{"formula": "amorphous In-Ga-Zn-O (In:Ga:Zn = 3:1:2)", "case": "In atom (bonded to 5 O at 2.06 to 2.19 Å), defect-free quenched configuration #1", "xc": "LAK on r2SCAN geometries", "remark": "such values missed their lab check, which had only other elements; a learned potential made the glass", "quadrupole coupling constant C_Q of ¹¹⁵In [MHz]": 129}
{"formula": "Si(100)(2×1) with 0.5 ML NH₂ and 0.5 ML H paired on each dimer, with NH₂ confined to one side of the row", "case": "C atom (bonded to H and 2 C; one of 3 alike) of intact adsorbed MgCp2, adsorbate coverage of 0.85 per nm²", "xc": "PBEsol ΔSCF on r2SCAN+rVV10 geometries", "remark": "its lab check passed, but had no case like this; partly dissociated, with a bond stretched by over 18%", "E_B(C 1s) (adsorbate-free surface E_vac = 0, calibrated to one experimental line) [eV]": 287.26}
{"formula": "Mo(110), with half a layer of O in threefold hollows (2×1)", "case": "surface Mo atom (bonded to O and 10 Mo, and to S of the adsorbate; 1.1 Å below the adsorbate-free surface's top heavy atom) beside intact adsorbed MeSH, coverage 0.89 per nm²", "xc": "r2SCAN ΔSCF on r2SCAN+rVV10 geometries", "remark": "its lab check passed, but had no case like this; at best metastable, as a reacted form is lower", "E_B(Mo 3d5/2) (E_F = 0, calibrated to one experimental line) [eV]": 228.09, "E_B(Mo 3d5/2) − E_B(substrate Mo 3d5/2) [eV]": 0.19, "Mo 3d5/2 initial-state shift vs. the substrate line [eV]": 0.34, "Mo 3d5/2 XPS shift due to final-state effects, measured from the substrate's own peak [eV]": -0.15}
{"formula": "reaction 1/2 [RhCl(PF3)2]2(g) + 1/4 Si2H6(g) → Rh(s) + 2 PF3(g) + 1/2 SiCl2(g) + 3/4 H2(g)", "xc": "optB88-vdW//rev-vdW-DF2", "remark": "this method missed its lab check, putting depositions too far uphill", "E_elec(products) − E_elec(reactants) [eV]": 0.97, "Gibbs free energy of reaction at 200 °C and 1 bar partial pressure of each gas [eV]": -1.04, "Gibbs free energy of reaction at 300 °C and 1 bar partial pressure of each gas [eV]": -1.41, "Gibbs free energy of reaction at 400 °C and 1 bar partial pressure of each gas [eV]": -1.78}
{"formula": "polar orthorhombic (Pca21) ZrO₂ with Gd on 6.25% of the cation sites and Ta on 6.25% of the cation sites", "case": "zero stress, one Zr₂₈Gd₂Ta₂O₆₄ special quasirandom structure (SQS)", "xc": "PBEsol", "average clamped static dielectric constant": 27.0, "long-axis (a) static dielectric constant, strain-clamped": 23.1, "ε_22^S (static)": 29.9, "static dielectric constant along the polar c axis at fixed strain": 28.0}
{"formula": "reaction AlH(N(CH3)2)2* → Al(N(CH3)2)2* + H* on Al/Co-terminated CoAl(110)", "xc": "optB88-vdW//rev-vdW-DF2", "remark": "this method puts whole depositions too far uphill", "energy of reaction with all species adsorbed separately [eV]": 0.07}
{"formula": "the gas-phase dissociative ionization e⁻ + ZrH3(SH) → ZrH3 + SH⁺ + 2 e⁻", "xc": "r2SCAN-D4//ωB97X-D3(BJ)", "remark": "not checked against measurements", "reaction threshold energy from thermochemistry at 0 K [eV]": 14.38}
{"formula": "gas-phase reaction GeMe(NMe2)3 → GeMe(NMe2)2 + NMe2", "xc": "r2SCAN-D4//PBE0-D3(BJ)", "remark": "not checked against measurements", "bond dissociation enthalpy, ΔH_298 [kJ/mol]": 269.5}
{"formula": "a-InGaZnO₄ obtained at a quenching rate of 270 K ps⁻¹", "case": "O atom (bonded to 3 In and 1 Zn; to 2 In and 2 Zn without the defect; 2.66 Å from the defect) at interstitial H (charge -1; as H on metal; nearest metals Zn at 1.7 Å, In at 1.8 Å, Zn at 2.9 Å, Ga at 3.2 Å and In at 3.4 Å)", "xc": "r2SCAN", "remark": "such values missed their lab check; a learned potential made the glass; usually not the lowest form at this charge; includes a lasting rearrangement of the glass", "C_Q (e²qQ/h) of ¹⁷O [MHz]": -2.71, "EFG asymmetry parameter η": 0.77}
{"formula": "5-coordinated surface site of GaF₃ (01-12)", "case": "ligand transfer F* + AlCl(CH3)2 → Cl* + AlF(CH3)2, which hands Cl to a top Ga atom (originally bonded to 5 F), surface unit cell of 2.01 nm²", "xc": "r2SCAN+rVV10", "remark": "not checked against measurements; the ligand ends on another atom", "energy of reaction between the separated reactants and the separated products [eV]": -0.43}
{"formula": "decomposition of adsorbed Ta(NH₃)Cl₂ to adsorbed Ta(NH₃)Cl and adsorbed Cl on the nitrogen-terminated (10-11) face of ε-TaN", "xc": "harmonic transition-state theory on r2SCAN+rVV10//rev-vdW-DF2", "remark": "the same calculation in rev-vdW-DF2 missed its lab check on barriers", "log10(k_f/s⁻¹) at 200 °C": 10.6, "log10(k_f/s⁻¹) at 300 °C": 11.1, "log10(k_f/s⁻¹) at 400 °C": 11.5, "log10 of the backward rate constant in site⁻¹ s⁻¹ at 300 °C and unit coverages": 7.0}
{"formula": "amorphous HfO₂ surface with an OH density of 6.7 nm⁻²", "case": "reaction C3H7Cl2OSi* + H* → C3H8Cl2OSi at a full inhibitor layer of trichloro(propyl)silane (bound by Si(nPr)Cl3 + H* → SiC3H7Cl2* + HCl; 2.5 per nm²), 1.19 nm² surface unit cell", "xc": "transition-state theory on rev-vdW-DF2//r2SCAN+rVV10", "remark": "r2SCAN+rVV10 missed its lab check on layers' densities and losses; one patch of a glass that a learned potential made; the loss may only thin the layer", "log10 of the site-normalized net reaction rate in s⁻¹ at 150 °C, with competing channels neglected": -7.9, "log10 of the site-normalized net reaction rate in s⁻¹ at 250 °C, with competing channels neglected": -2.8, "log10 of the site-normalized net reaction rate in s⁻¹ at 350 °C, with competing channels neglected": 0.6, "log10 of the site-normalized net reaction rate in s⁻¹ at 450 °C, with competing channels neglected": 3.1}
{"formula": "aqueous cleavage of the Ge-N bond of Ge(OH)3-NHGeH3 (a cluster model of germanium oxynitride) by HF", "case": "associative pathway, 3 additional explicit waters, etchant concentration 1 mol/L", "xc": "PBE0-D3(BJ)/SMD//B3LYP-D4", "remark": "this method missed its lab check; the change with temperature is unreliable", "per-bond log10 TST rate (rate in s⁻¹) for 1 M etchant at T = 80 °C": 7.2}
{"formula": "adsorbate-free W(110)", "case": "surface W atom (bonded to H and 10 W, and to C and Si of the adsorbate; 0.1 Å above the adsorbate-free surface's top heavy atom; one of 2 alike) beside the adsorbed product of the step SiMe3(NMe2) → SiMe3* + NMe2*, adsorbate coverage of 0.88 per nm²", "xc": "r2SCAN+rVV10", "remark": "the product may have lower forms", "W-H bond distance [Å]": 2.14, "lower end of the W–W bond-length range [Å]": 2.74, "max. W-W bond distance [Å]": 3.21, "W–C bond length to the adsorbate [Å]": 2.65, "W–Si bond length to the adsorbate [Å]": 2.77}
{"formula": "appearance of Cl⁺ from gaseous MoO₂Cl₂(OH₂) under electron impact (co-products: MoO₂Cl(OH₂) + 2 e⁻)", "xc": "ωB97M-V//ωB97X-D3(BJ)", "remark": "not checked against measurements", "reaction threshold energy from thermochemistry at 0 K [eV]": 16.40}
{"formula": "amorphous Al₂O₃ surface with an OH density of 7.2 nm⁻²", "case": "reaction O-H* + MoF6 → O-MoF5* + HF at a full inhibitor layer of acetic acid (bound by AcOH + OH* → C2H3O2* + H2O; 5.4 per nm²), 1.11 nm² slab cell, gas phase at 10 Pa", "xc": "transition-state theory on r2SCAN+rVV10", "remark": "not checked against measurements; from a constrained structure, not a true saddle; one patch of a glass that a learned potential made; the constraint may raise the top; the reference layer relaxed to a lower form; the slab has a lower form; the true top may be higher; with estimated vibrations", "activation energy for reaction out of the adsorbed state from the Arrhenius equation at 400 °C [eV]": 2.91, "log10 of the forward prefactor in s⁻¹ at 400 °C, with the adsorbed state as the initial state": 13.2, "log k (base 10, k in s⁻¹) for the surface reaction from the adsorbed state at 400 °C": -8.5, "log10 of the reaction probability per impingement at T = 400 °C": -22.3}